Computed values

## Co2Mn2Rb2H13 [Imm2, #44]
r2SCAN results
magnetization M: 0.47 μB per atom

## SiNH [Pca2_1, #29]
PBE results
magnetization M: 0.00 μB per atom

## SnMn2LiS6 [P-31m, #162]
r2SCAN results
magnetization M: 0.70 μB per atom

## K2CaC2O6 [R-3m, #166]
PBE results
magnetization M: 0.00 μB per atom

## CsLiHg2Br6 [P1]
r²SCAN+rVV10 results
magnetization M: 0.00 μB per atom

## alpha-manganese selenide [Fm-3m, #225]
r2SCAN results
magnetization M: 0.00 μB per atom

## Bi2TlO4Br [P4/mmm, #123]
vdW-DF-cx results
magnetization M: 0.00 μB per atom

## TiNi2Al4Si3 [I4/mmm]
PBE results
magnetization M: 0.00 μB per atom

## CsLuF4 [Fd-3m]
PBE0 results
magnetization M: 0.00 μB per atom

## CaOs2B2 [Fddd]
r2SCAN results
magnetization M: 0.00 μB per atom

## HgTlO2 [C2, #5]
r2SCAN results
magnetization M: 0.00 μB per atom

## Cu2LaBaO4 [I-42m, #121]
PBE results
magnetization M: 0.00 μB per atom

## Au3NaCs2As2 [R-3m, #166]
r²SCAN+rVV10 results
magnetization M: 0.00 μB per atom

## K2Cd3PbSb4 [Cm]
r2SCAN results
magnetization M: 0.00 μB per atom

## Al5Ni6Co2Si3 [R3, #146]
PBE results
magnetization M: 0.00 μB per atom

## AlLiSiI8 [P2_13, #198]
r2SCAN results
magnetization M: 0.00 μB per atom

## lanthanum tantalate [P2/c, #13]
PBE results
magnetization M: 0.00 μB per atom

## ZrScF6 [Fm-3m, #225]
PBE results
magnetization M: 0.12 μB per atom

## PdSr2As [Fm-3m, #225]
r2SCAN results
magnetization M: 0.00 μB per atom

## Ag3Sb [Pmm2]
r2SCAN results
magnetization M: 0.00 μB per atom

## Li9Al4 [C2/m]
PBE results
magnetization M: 0.00 μB per atom

## AgMgLuLi [F-43m, #216]
r2SCAN results
magnetization M: 0.00 μB per atom

## BeNaBO3 [P2_1/c, #14]
r²SCAN+rVV10 results
magnetization M: 0.00 μB per atom

## PdCoRb2F6 [C2/m, #12]
r²SCAN+U results
magnetization M: 0.20 μB per atom